Within SCAN+rVV10, cubic barium iridium zinc sulfide (Ba₂IrZnS₆) [Fm-3m] is found to have a D(E) averaged from about 0.2 eV below to about 0.2 eV above EF of 1.244 states/eV per atom. orthorhombic intermetallic ReRu₄Co₃ [Cmm2] (at p = 1.5 GPa) was studied in TASK, where its D(E) averaged from about 0.2 eV below to about 0.2 eV above EF equals 0.868 states/eV per atom, its degree of spin polarisation around EF equals -6.30 % and its maximum local spin moment equals 1.706 μ_B.